Calculated properties

Crystal	Symmetry	Case	Theory	Result	measured
Mn5As4	Cmc21	-	DFT (r2SCAN)	largest atomic moment 3.99 μB; magnetisation 0.28 T; size of the spin polarisation at Fermi level 4 %; lead of parallel spins over the best other order -107 meV per magnetic atom	-
Sb	R-3m	-	r2SCAN+D4	formation energy 0.04 eV per atom	Sb (amorphous, IV, explosive): formation enthalpy 2.54 kcal/mol, or 0.11 eV/atom (298 K, relative to crystalline Sb III)
CaLaFeO4	P4/nmm	-	r2SCAN+U	shear modulus 71 GPa; Young's modulus 184 GPa	-
SbBr	P21/m	(101) surface	r2SCAN+rVV10	surface energy 0.17 J/m²	-